Computed values

When Rb3ScI6 (space group Fm-3m) is calculated with hybrid DFT (HSE06), the calculated minimum direct band gap is 3.636 eV.

We ran rigid-ion Morse (force field) on CaAl2ZrO6 (space group P4/mmm) and found that its volume is 9.8 Å^3/atom.

We ran DFT (PBEsol) on YSc4N5 (space group R-3m) (+0.5% uniaxial strain along [0001]) and found that its ΔE vs. the undeformed cell is 0.311 meV/atom and its uniaxial stress σ (positive in tension) is 1.885 GPa.

We ran PET-MAD-S 1.6 (machine-learned potential) on NbNi3 (space group Pmmn) (-2% biaxial strain in the (001) plane) and found that its ΔE vs. the undeformed cell is 10.97 meV/atom and its mean in-plane stress (negative in compression) is -7.562 GPa.